Calculated properties

Task: estimate the rev-vdW-DF2 result for CH₃CHI on EtCp-precovered Ru(0001) (1.9 EtCp/nm²) (1.59 nm² cell).
Answer: shortest bond from adsorbate H to surface Ru 1.97 Å, shortest bond from adsorbate I to surface Ru 2.76 Å, longest C-H bond length within the adsorbate 1.22 Å, C-C bond length within the adsorbate 1.44 Å and C-I bond length within the adsorbate 2.17 Å